DFT results

[PBEsol (partly with r2SCAN force constants) + T-matrix and Boltzmann transport] zinc-blende AlAs (F-43m), C on Al's site, neutral, 1 unpaired electron, 1e20 defects/cm³ (remark: the same calculation in r2SCAN missed its lab check; leaves out scattering by the defect's spin or reorientation; the change in the bonds probably reaches beyond the atoms calculated; from a small supercell, whose images affect the defect strongly): lattice contribution to the thermal conductivity at 200 K = 66.8 W/m·K, lattice contribution to the thermal conductivity at 400 K = 34.7 W/m·K, lattice contribution to the thermal conductivity at 600 K = 22.8 W/m·K
[r2SCAN + T-matrix and Boltzmann transport] zinc-blende GaAs (F-43m), Sc on Ga's site, neutral, 1e20 defects/cm³ (remark: this method missed its lab check): lattice contribution to the thermal conductivity at 200 K = 36.0 W/m·K, lattice contribution to the thermal conductivity at 400 K = 20.2 W/m·K, lattice contribution to the thermal conductivity at 600 K = 14.0 W/m·K
[HSE06 (partly with r2SCAN force constants) + T-matrix and Boltzmann transport] diamond (carbon), interstitial B atom (B_i), charge state -1, free-carrier scattering neglected, defect concentration 1 × 10²⁰ cm⁻³ (remark: the same calculation in r2SCAN missed its lab check on dopants that give free carriers; from a small supercell, whose images affect the defect strongly): lattice contribution to the thermal conductivity at 200 K = 1920 W/m·K, lattice contribution to the thermal conductivity at 400 K = 669 W/m·K, lattice contribution to the thermal conductivity at 600 K = 517 W/m·K
[r2SCAN + T-matrix and Boltzmann transport] 3C-silicon carbide (F-43m, no. 216), H-for-C substitution (H_C), neutral, off-center H, 1 unpaired electron, defect concentration 1×10²⁰ cm⁻³ (remark: this method missed its lab check; leaves out scattering by the defect's spin or reorientation; may not be converged in the phonon mesh): lattice contribution to the thermal conductivity at 200 K = 261 W/m·K, lattice contribution to the thermal conductivity at 400 K = 152 W/m·K, lattice contribution to the thermal conductivity at 600 K = 111 W/m·K
[r2SCAN + T-matrix and Boltzmann transport] alpha-gallium(III) oxide (R-3c, no. 167), Y-for-Ga substitution (Y_Ga), defect charge q = 0, n_def = 1 × 10^20 cm^-3, orientation-averaged (remark: this method missed its lab check): lattice contribution to the thermal conductivity at 200 K = 22.9 W/m·K, lattice contribution to the thermal conductivity at 400 K = 10.6 W/m·K, lattice contribution to the thermal conductivity at 600 K = 7.09 W/m·K
[PBEsol (partly with r2SCAN force constants) + T-matrix and Boltzmann transport] monoclinic HfO2 (P21/c), interstitial H, charge +1, no free-carrier scattering, 1e20 defects/cm³, averaged over directions (remark: the same calculation in r2SCAN missed its lab check on dopants that give free carriers; the defect's scattering is probably a little low; the host's anharmonic force constants fit less well than usual): lattice contribution to the thermal conductivity at 200 K = 20.3 W/m·K, lattice contribution to the thermal conductivity at 400 K = 9.20 W/m·K, lattice contribution to the thermal conductivity at 600 K = 6.17 W/m·K
[HSE06 (partly with r2SCAN force constants) + T-matrix and Boltzmann transport] diamond cubic silicon (Fd-3m, no. 227), substitutional Cr (Cr_Si), neutral defect with 2 unpaired electrons, concentration 1 × 10²⁰ cm⁻³ (remark: the same calculation in r2SCAN missed its lab check; leaves out scattering by the defect's spin or reorientation; from a small supercell, whose images affect the defect strongly): lattice contribution to the thermal conductivity at 200 K = 122 W/m·K, lattice contribution to the thermal conductivity at 400 K = 65.3 W/m·K, lattice contribution to the thermal conductivity at 600 K = 46.0 W/m·K
[HSE06 (partly with r2SCAN force constants) + T-matrix and Boltzmann transport] wurtzite zinc(II) oxide, P-for-O substitution (P_O), neutral defect, S = 1/2, concentration 1 × 10²⁰ cm⁻³, directionally averaged (remark: the same calculation in r2SCAN missed its lab check; leaves out scattering by the defect's spin or reorientation; the change in the bonds probably reaches beyond the atoms calculated): lattice contribution to the thermal conductivity at 200 K = 41.3 W/m·K, lattice contribution to the thermal conductivity at 400 K = 22.7 W/m·K, lattice contribution to the thermal conductivity at 600 K = 15.6 W/m·K